{"formula": "Hf5Ge3N", "sg": "#193", "xc": "r²SCAN", "formation energy [eV per atom]": -1.06}
{"formula": "ScIn5S9", "sg": "#185", "xc": "r²SCAN+rVV10", "formation energy [eV per atom]": -0.96}